Calculations on Bi3Cs4Tl (space group Pmm2) with r²SCAN yield a unit-cell parameter a of 4.854 Å, a b lattice parameter of 6.071 Å, a unit cell dimension c of 14.15 Å, a crystal density of 5.428 g/cm3 and an average distance from each atom to its closest neighbor of 3.541 Å.
Calculations on Ag7Cu (space group Fm-3m) with MACE-MPA-0 (machine-learned potential) yield an enthalpy of formation of 0.0 eV atom⁻¹.
Calculations on Hf3Ru (space group Pm-3n) (on the lattice of Nb3Ru) with r²SCAN yield an average distance from each atom to its closest neighbor of 2.646 Å and a mean Hf-site bond distance (CN = 14) of 2.986 Å.
Calculations on LaLuAl2O6 (space group P4/mmm) with r²SCAN (remark: doubtful) yield an orientationally averaged effective hole mass (harmonic average) of 0.871 mₑ.
Calculations on silver chromium thiophosphate (AgCrP2S6) (space group P2/c) (+1.2% uniaxial strain along [001]) with r2SCAN+rVV10 (remark: not the ground state; doubtful) yield an orientationally averaged effective hole mass (harmonic average) of 0.989 mₑ.
With r²SCAN, we obtain for Cs2La2Se3Te (space group P3m1) (+2% biaxial strain in the (11-20) plane) a volume of 39 Å3/atom.
Calculations on AuCu2GeTe4 (space group Fmm2) with HSE06 yield a DOS near EF (about ±0.4 eV) of 0.363 states/eV per atom.
Calculations on AlB2O6Y (space group R-3) with PBEsol yield an enthalpy of formation of -3.0 eV atom⁻¹.
With GLLB-SC, we obtain for yttrium tantalate (YTaO4) (space group P-4m2) (at 10 GPa) an electron effective mass m* of 1.03 mₑ.
Calculations on C46H26Br6N8O12 (space group P-1) (at 2 GPa) with vdW-DF2 (remark: doubtful) yield an electron effective mass m* of 4.85 mₑ.
With PBEsol, we obtain for AlIn3N5Sc (space group R3m) a Debye temperature derived from elastic moduli of 425.3 K.
With PBEsol, we obtain for Sr4Zn (space group I4/mmm) a volume of 42 Å3/atom.